Simulation summary

crystal & space group & case & functional & remark & result \\
\hline
In_i in amorphous TiN & - & initially placed in the largest voids and relaxed, averaged over sites & RPBE on r2SCAN geometries & not checked against measurements; a learned potential made the glass; the glass settled further at some sites & E$_{sol}$ vs. bulk In 1.95 eV \\
Ga$_{2}$O$_{3}$ (amorphous) & - & O atom (bonded to 3 Ga; 3.71 Å from the defect) at an O vacancy (charge +2; the missing O was bonded to 3 Ga; nearest metals Ga at 1.9 Å, Ga at 2.1 Å, Ga at 2.4 Å, Ga at 3.5 Å and Ga at 3.5 Å) & HSE06 on r2SCAN geometries & such values missed their lab check; a learned potential made the glass & ¹⁷O C_Q 5.77 MHz \\
HCOOH* → CHOH* + O* on Mo(321) precovered with 9.0 CO/nm² & - & in-plane cell area 1.11 nm² & r2SCAN+rVV10//rev-vdW-DF2 & the same calculation in rev-vdW-DF2 missed its lab check on clean surfaces' barriers; the layer has a lower arrangement that the search missed; the barrier may be too high, as the path starts above the reactants' lowest state; the layer rearranges into a higher form than its reference, and a lower one may exist; the search may have missed a lower arrangement of the layer & E$_{TS}$(covered) − E$_{TS}$(clean), both relative to the gas phase 0.95 eV \\
gaseous Mo(EtCp)H2 & - & name: (ethylcyclopentadienyl)dihydridomolybdenum & binary-encounter-Bethe (BEB) theory on G0W0 levels//ωB97X-D3(BJ) & not checked against measurements & total electron-impact ionization cross section Q$_{ion}$(8 eV) 0.0350 Å²; total electron-impact ionization cross section Q$_{ion}$(10 eV) 0.776 Å²; total electron-impact ionization cross section Q$_{ion}$(12 eV) 2.40 Å²; total electron-impact ionization cross section Q$_{ion}$(15 eV) 5.36 Å²; total electron-impact ionization cross section Q$_{ion}$(20 eV) 10.8 Å²; total electron-impact ionization cross section Q$_{ion}$(30 eV) 18.2 Å² \\
SiH$_{3}$N(CH$_{3}$)$_{2}$ on CoSi(100) (Co/Si termination) precovered by N,N′-dimethylacetamidinate at 3.2 per nm² & - & 1.56 nm² cell, Me-amd: N,N'-dimethylacetamidinate & r2SCAN+rVV10//rev-vdW-DF2 & the same calculation in rev-vdW-DF2 missed its lab check on clean surfaces; it may split as it lands; an adsorbed state may be short-lived; the layer has a lower arrangement that the search missed; the slab's lower magnetic state isn't used; the clean surface's cell may differ in width & coverage-induced change in adsorption energy from the clean surface (positive if weaker) 1.52 eV \\
a free-standing (112) film of 8 cation layers cut from tetragonal (P42/nmc) Hf0.5Zr0.5O2 & - & indexed on a 3.6 × 3.6 × 5.2 Å cell, Hf and Zr in alternate planes, with 1 × (O replaced by 2 F) on each face per 37 Å² cell & one-shot HSE06 on r2SCAN+rVV10 orbitals and geometries & not checked against measurements; it may have no barrier to the lower form; only metastable & surface formation energy (mean of both faces, relative to the crystal and free HF and H2O at 0 K) 0.20 J m⁻²; E − E$_{ref}$ (ref.: bulk monoclinic P21/c with isolated HF and H$_{2}$O at 0 K) 183.8 meV per cation \\
SiI adsorbed on Si-terminated NiSi2(111) precovered with 15.6 Si per nm² & - & 1.15 nm² cell & rev-vdW-DF2 & this method missed its lab check on clean surfaces; the surface itself rearranges & formation energy relative to SiH$_{4}$(g), HI(g) and H$_{2}$(g) -0.64 eV; coverage-induced change in adsorption energy from the clean surface (positive if weaker) 0.47 eV \\
gaseous MoCl5(NCO) & - & name: pentachloro(isocyanato)molybdenum & binary-encounter-Bethe (BEB) theory on Hartree-Fock orbitals with an ωB97M-V threshold & not checked against measurements & total electron-impact ionization cross section Q$_{ion}$(12 eV) 0.128 Å²; total electron-impact ionization cross section Q$_{ion}$(15 eV) 1.91 Å² \\
otherwise H-covered Al0.25Ga0.75N(0001) & - & reaction Mg(C5H5)2(g) + NH2* → NH(MgC5H5)* + C5H6(g) (exchange with a surface group; the two bonds swap partners) at a surface Ga atom, H on three top atoms in four, a neighbouring Ga bears H, 1.04 nm² cell & r2SCAN+rVV10 & not checked against measurements; a higher saddle may lie on the way; one random arrangement of the alloy; the saddle covers only a later part of the step; the saddle covers only part of the step; the surface rearranged as it relaxed & reverse activation energy from the adsorbed products 0.60 eV \\
beta-Si$_{3}$N$_{4}$ (0001) (clean surface) & - & surface Si atom (bonded to 3 N, and to F of the adsorbate; 0.2 Å below the adsorbate-free surface's top heavy atom) beside reacted CF4 (split into CF2 (on N) and 2 × F (on Si)), adsorption density 0.67 nm⁻² & HSE06 ΔSCF on r2SCAN+rVV10 geometries & its lab check passed, but had no case like this; the surface is metastable, as it has a lower form; other products may be lower & Si 2p3/2 binding energy (referenced to the vacuum level of the adsorbate-free surface, calibrated to one measured line) 106.73 eV; Si 2p3/2 core-level shift with respect to the substrate line -0.09 eV \\
Ru(0001), with a quarter layer of O in hcp hollows (2×2) & - & recoil ejection of O from the surface, oxygen at the very top of the slab, attached through 3 O–Ru bonds, recoiling perpendicularly outward, 0 K, 1.01 nm² cell & RPBE on r2SCAN geometries & the same calculation in r2SCAN missed its lab check on differences between elements' cohesive energies & neutral O removal energy at frozen geometry 5.53 eV \\
a 2-atom Zn cluster on bare TaC(100) & - & unreacted with the surface & PBEsol & the same calculation in r2SCAN+rVV10 missed its lab check & total energy difference, heaped or upright configuration minus flat-lying configuration 1.00 eV \\
monoclinic HfO$_{2}$($\bar{1}$11) hydroxylated to 2.3 bridged and 2.3 terminal OH groups/nm² & - & C atom (bonded to H and C, and to O of the surface) of intact adsorbed C2H2, adsorption density 0.76 nm⁻² & PBEsol ΔSCF on r2SCAN+rVV10 geometries & not checked against measurements; a bond of the surface opens & C 1s binding energy shift relative to the C atom bonded to H and C in gas-phase C$_{2}$H$_{2}$ -0.96 eV \\
HfSiO$_{4}$ & I4$_{1}$/amd & sodium substitutional on silicon, growth conditions chosen to minimise the dopant's formation energy, chemical potentials of -2.61 eV (Na) and -7.1 eV (Si) referenced to the elements & r2SCAN with HSE06 band edges & not converged with the cell's size; an unsure finite-size correction; not checked against measurements & E$_{form}$ at the VBM (q = -3) 14.62 eV; defect formation enthalpy with the Fermi energy at midgap 3.75 eV \\
C & Fd$\bar{3}$m & substitutional aluminum paired with substitutional magnesium, charge 0, spin 1/2, about Cs symmetry, nucleus: C with 3 C at 1.48 to 1.63 Å, 1 Mg at 1.83 Å and 1 Al at 2.23 Å, 3.02 Å from the atom with the most spin, mean of 2 alike & DD-PBE0 on HSE06 geometries & - & ¹³C Fermi contact term a 18.6 MHz; anisotropic ¹³C HFC A$_{aniso}$ (A∥ = A$_{iso}$ + 2A_aniso) 8.41 MHz; atomic spin population (Voronoi partitioning) 0.067 electrons \\
TaN & P$\bar{6}$2m & migration of the argon interstitial, via kick-out of N by Ar, at the rate-limiting saddle point for 3D diffusion, Ar coordinated by 4 Ta and 6 N, host N off-lattice & r2SCAN & - & partial charge on argon from Bader analysis -0.18 e; Ar Bader volume 11.2 Å³ \\
In-Ga-Zn oxide (amorphous, 2:1:1 metal atomic ratio) & - & Zn atom (bonded to 4 O; 3.92 Å from the defect) at interstitial H (charge -1; as H on metal; nearest metals In at 1.8 Å, Ga at 1.9 Å, Ga at 2.7 Å, Ga at 3.2 Å and In at 3.2 Å) & r2SCAN & not checked against measurements; a learned potential made the glass; the structure isn't a minimum in HSE06; usually not the lowest form at this charge; includes a lasting rearrangement of the glass; without the cell's charged background, about 0.2 eV higher per unit of positive charge; with the core hole its sign may differ & initial-state zinc 1s core-electron binding energy minus its mean value in the film without defects -0.09 eV; initial-state Zn 1s core-level binding energy shift relative to the same atom in the defect-free structure -0.26 eV \\
In-Ga-Zn oxide (amorphous, 3:2:1 metal atomic ratio) & - & O atom (bonded to 2 In, 1 Ga and 1 Zn; 3.29 Å from the defect) at an O vacancy (charge 0; the missing O was bonded to 1 In, 2 Ga and 1 Zn; nearest metals In at 1.6 Å, Ga at 1.6 Å, Ga at 2.7 Å, Zn at 3.1 Å and Ga at 3.2 Å) & LAK on r2SCAN geometries & such values missed their lab check; a learned potential made the glass; the structure isn't a minimum in HSE06 & ¹⁷O C_Q 3.70 MHz \\
Si-N bond breaking at SiF$_{2}$-NH of the SiF$_{2}$NH(SiH$_{2}$NH)$_{3}$ ring, a model cluster for silicon nitride, by HF in the presence of H$_{3}$O⁺ in water & - & associative mechanism, 3 additional explicit waters, preformed etchant complex at 1 mol/L & r2SCAN-D4/SMD//B3LYP-D4 & this method missed its lab check; in ωB97M-V/SMD it lies below a neighboring minimum, so is no barrier from that side & Gibbs free energy of the second transition state (H transfer) relative to the separated reactants at 25 °C -12.3 kJ mol⁻¹ \\
dangling orbital on arsenic back-bonded to one In and two Ga atoms close to where Al$_{2}$O$_{3}$ meets the In$_{0.5}$Ga$_{0.5}$As(110) surface & - & 1.0 Å into the In0.5Ga0.5As from interface 1, the upper (110) face of In0.5Ga0.5As against Al2O3, total charge 0, reaction: As• + NH3 → As-NH2 + H & r2SCAN+rVV10 & one path at one site in one model; the released atom ends up bonded, not free; an end point may not be fully relaxed; not checked against measurements & energy of the reaction-path end point relative to the neutral dangling bond and NH$_{3}$ at infinite separation 0.80 eV \\
neutral Si–N hydrolysis of SiF$_{3}$-NHSiF$_{3}$ (Si3N4 cluster model) in water & - & pure water, 3 explicit water molecules added, via the associative pathway & ωB97M-V/SMD//B3LYP-D4 & this method missed its lab check; in ωB97M-V/SMD it lies below a neighboring minimum, so is no barrier from that side & Gibbs free energy of the second transition state (H transfer) relative to the separated reactants at 25 °C -18.9 kJ mol⁻¹ \\
In-Ga-Zn oxide (amorphous, 1:3:2 metal atomic ratio) & - & O atom (bonded to 1 In, 1 Ga and 1 Zn; 3.15 Å from the defect) at an O vacancy (charge 0; the missing O was bonded to 2 In, 1 Ga and 1 Zn; nearest metals In at 1.8 Å, Zn at 1.9 Å, In at 2.3 Å, Zn at 3.2 Å and Ga at 3.2 Å) & r2SCAN & such values missed their lab check; a learned potential made the glass; includes a lasting rearrangement of the glass & ¹⁷O C_Q 3.86 MHz; η (EFG) 0.11 \\
wurtzite GaN & P63mc & Mn on Ga's site next to a vacancy of N, charge -1, spin 2, about C1 symmetry, nucleus: Mn with 3 N at 2.10 to 2.14 Å, part of the defect and with the most spin & DD-PBE0 on HSE06 geometries & not checked against measurements; may be spin-contaminated & ⁵⁵Mn NQCC (eQV_zz/h) -34.0 MHz \\
amorphous InGaZnO$_{4}$ surface bearing 6.9 OH per square nanometre & - & etch step *In + *OH + HCl(g) + H2O(g) → *In-Cl + H2O(g) + H2O(g) (HCl turning OH into H2O, with H2O as the proton's relay, with its Cl going to In), surface area of 1.16 nm² per cell & r2SCAN+rVV10 & not checked against measurements; a higher saddle may lie on the way; no saddle was found; one patch of a glass that a learned potential made; the barrier from the intact adsorbed state is unknown; the surface is metastable, as it has a lower form & max_(i<j) (E$_{j}$ − E$_{i}$) along the reaction path, including desorption 1.12 eV \\